{"formula": "Sr2Pd5P2", "sg": "P4/mmm", "case": "Ca substituting for Sr (16-fold site), 1 in 8", "xc": "GGA-PBEsol", "substitution energy [eV]": -0.24}
{"formula": "Lu2MoO6", "sg": "I-42m", "case": "(101) surface, 3.9 Å film", "xc": "WC", "remark": "doubtful: it includes the strain energy of another functional's geometry", "E_surf [J/m^2]": 0.65}
{"formula": "orthorhombic GaRh6Sc5", "sg": "Immm", "case": "neutral missing Sc atom (VSc) (site 2 of 3), supercell size: 24 atoms, reference: pure elements", "xc": "MACE-MPA-0 (machine-learned potential)", "E_form [eV]": 3.28}
{"formula": "tetragonal BiGaPt5", "sg": "P4/mmm", "case": "Pb-for-Bi substitution (PbBi), 1 in every 4 substituted", "xc": "r2SCAN+SOC", "near-Fermi-level density of states (DOS, window half-width ≈ 0.4 eV) [states/eV per atom]": 0.405}
{"formula": "FeIr2Rh", "sg": "I4/mmm", "case": "(100) surface, 7.6 Å film", "xc": "HSE", "theoretical bandgap [eV]": 0.00}
{"formula": "monoclinic Cu2F6La (110)", "sg": "C2/m", "case": "t_film = 7.4 Å", "xc": "r2SCAN+D4", "net magnetization [μ_B/atom]": 0.11}
{"formula": "orthorhombic sodium hydrosulfide", "sg": "Pmc21", "xc": "TASK", "median photon energy of the optical transitions [eV]": 10.54}
{"formula": "PbFCl-type gadolinium oxychloride (100)", "case": "t_film = 3.9 Å", "xc": "HSE", "ionisation energy [eV]": 7.92}